DFT results

r2SCAN+rVV10, from the Fermi surface run on scandium niobium chromium carbide Sc2NbCrC3 (Cmcm, orthorhombic) finished: average plasma frequency ω_p = 2.52 eV